First-principles data

crystal & space group & functional & result \\
\hline
SnMn$_{2}$V & Fm$\bar{3}$m, #225 & GGA-PBEsol & net moment 0.24 μB/atom \\
ordered CdI$_{1.5}$Cl$_{0.5}$ & R$\bar{3}$m, #166 & PBE+D3(BJ) & elastic constant C33 20.13 GPa; elastic constant C44 4.70 GPa; Poisson's ratio (Hill average) 0.291 \\